crystal & space group & case & measured & method & remark & result \\
\hline
HfCdN₂ & R-3m & +0.8% biaxial strain parallel to (0001) & - & SCAN+rVV10 & - & E_strain 2.099 meV atom⁻¹; average in-plane normal stress (+ tensile, − compressive) 3.584 GPa \\
Cs2MoCl4Br2 & I4/mmm & - & - & DFT-PBEsol & - & elastic modulus C13 8.66 GPa; elastic modulus C33 14.90 GPa; elastic modulus C44 7.47 GPa; largest local spin magnetic moment μ_spin 1.425 Bohr magnetons; Poisson's ratio from the Hill-averaged bulk and shear moduli 0.286; speed of sound (longitudinal, polycrystalline) 2.203 km s⁻¹ \\
InRhNbLi & F-43m & - & - & PET-MAD-S 1.6+D3(BJ) (machine-learned potential) & without LO-TO splitting & highest-frequency Γ mode without LO–TO splitting 379 cm⁻¹ \\
orthorhombic stannous sulfide & Pnma & - & band gap 1.08 eV (300 K, optical absorption) & DFT-HSE06 & - & calculated band gap 1.35 eV \\
HfTaCN & Pmma & on the lattice of HfZrCN & - & DFT-PBEsol & - & density of electronic states g(E) within roughly 0.2 eV on either side of the Fermi level 0.282 states/eV per atom \\
L12 Pt₃Fe & - & +1.6% biaxial strain parallel to (001) & unstrained Pt3Fe (disordered, Fm-3m): saturation moment per atom 1 μB (disordered by plastic deformation, 24.9 at.% Fe) & WC & not the ground state & magnetic moment per atom 1.07 Bohr magnetons per atom \\
Zn₄Ti₂La & I4/mmm & - & - & SCAN & doubtful: it includes the strain energy of another functional's geometry & ΔEf -0.34 eV/atom \\
GaNi₂Mo & P4/mmm & - & - & DFT-HSE06 & - & ΔEf -0.14 eV/atom \\